- C3Si2Zr in Pmm2, No. 25, neutral H_i defect, 24-atom cell, from the pure elements: DFT (r2SCAN) formation energy 0.7 eV
- GaIn6Sb7 in P1, No. 1, neutral V_In defect (site 4 of 6), 28-atom cell, from the pure elements: hybrid DFT (HSE06) (remark: doubtful: it includes the strain energy of another functional's geometry) formation energy 3.2 eV
- Mg5Rh6Sn in C2/m, No. 12, neutral C_i defect, 36-atom cell, from the pure elements: DFT (PBEsol) formation energy 1.6 eV
- La2Ni3RhSi4 in P-4m2, No. 115, neutral O_i defect, 30-atom cell, from the pure elements: DFT (PBEsol) formation energy -2.8 eV
- CuIr3La4 in Pmm2, No. 25, neutral V_Ir defect (site 3 of 3), 32-atom cell, from the pure elements: optB88-vdW (remark: doubtful: it includes the strain energy of another functional's geometry) formation energy 1.4 eV
- Al3As2Ga3P4 in Pm, No. 6, neutral Al_i defect, 24-atom cell, from the pure elements: DFT (PBEsol) (remark: doubtful) formation energy 2.7 eV
- AlGa4InSb6 in Cm, No. 8, neutral Ga_Sb defect (site 3 of 4), 36-atom cell, from the pure elements: hybrid DFT (HSE06) (remark: doubtful: it includes the strain energy of another functional's geometry) formation energy 1.9 eV
- AlCu2Ti3 in P4/mmm, No. 123, neutral V_Al defect, 24-atom cell, from the pure elements: AM05 (remark: doubtful: it includes the strain energy of another functional's geometry) formation energy 3.5 eV
- MnS4Sn, neutral V_Sn defect in a sheet, 36-atom cell, from the pure elements: PET-OMat-S (machine-learned potential) formation energy 2.6 eV
- AsClSe, neutral As_Se defect in a sheet, 36-atom cell, from the pure elements: SevenNet-0+D3(BJ) (machine-learned potential) (remark: doubtful: it relaxed to a cell whose proportions differ from the given one's by over 8%) formation energy 0.4 eV
- Ca7Sn2GeN2 in Cmmm, neutral Ca vacancy (site 3 of 4), 24-atom cell, from the pure elements: hybrid DFT (HSE06) (remark: doubtful: it includes the strain energy of another functional's geometry) formation energy 3.5 eV
- Mg7Zn in P-6m2, neutral Mg-on-Zn antisite, 48-atom cell, Zn-rich: hybrid DFT (HSE06) (remark: doubtful: it includes the strain energy of another functional's geometry) formation energy 0.1 eV